Calculated properties

| formula | case | theory | remark | calculated energy centroid of the third-lowest spin-majority defect band in the gap relative to the valence-band edge [eV] | calculated bottom of the third-lowest majority-spin impurity band in the gap (above the valence band edge) [eV] | calculated top of the third-lowest majority-spin impurity band in the gap (above the valence band edge) [eV] | fractional occupation of the third-lowest majority-spin gap-state band [%] | share on V of the third-lowest majority-spin impurity band in the gap [%] | share on V's neighbors of the third-lowest majority-spin impurity band in the gap [%] |
|---|---|---|---|---|---|---|---|---|---|
| 4H-SiC (P63mc) with V on 6.25% of the Si sites (3.0×10²¹ cm⁻³) | periodic array of neutral dopants, site beside 4 C (quasi-cubic), at the undoped r2SCAN lattice, no spin-orbit coupling | LAK on r2SCAN geometries | not checked against measurements | 2.97 | 2.74 | 3.10 | 0.0 | 65 | 10 |